DFT results

1. Li4H4Zn4C4SeO15 (Cm): hybrid DFT (HSE06) a-axis lattice constant 11.00 Å, b 6.714 Å, unit-cell parameter c 11.07 Å